Calculated properties

(110) W3GeSi5 surface (space group I4mm, #107), slab thickness = 6.8 Å | HSE06 | DOS within ~0.2 eV of E_F 0.495 states/eV per atom
(11-20) InZnZr4C2 surface (space group P-6m2, #187), slab thickness = 6.6 Å | r2SCAN+D3(BJ) | DOS within ~0.2 eV of E_F 0.628 states/eV per atom
(001) Nb3CN2 surface (space group Immm, #71), slab thickness = 14.1 Å | PBEsol | DOS within ~0.2 eV of E_F 0.492 states/eV per atom
ZnAgYLa (space group F-43m, #216) | HSE06 | DOS within ~0.2 eV of E_F 0.640 states/eV per atom | average electron speed at the Fermi level 4.639 10⁵ m/s
(11-20) MoSiC2 surface (space group R3m, #160), slab thickness = 9.3 Å | LDA | DOS within ~0.2 eV of E_F 0.460 states/eV per atom
(110) ScSbSe surface (space group P4/nmm, #129), slab thickness = 5.4 Å | r²SCAN (remark: doubtful) | DOS within ~0.2 eV of E_F 0.581 states/eV per atom
InAu2Y, thin film exposing the (110) face, about 7 Å thick, with silver in place of the outermost gold | HSE06 | DOS within ~0.2 eV of E_F 0.526 states/eV per atom
(001) Pt2Mg5 surface (space group C2/c, #15), slab thickness = 3.7 Å | HSE06 (remark: doubtful) | DOS within ~0.2 eV of E_F 0.389 states/eV per atom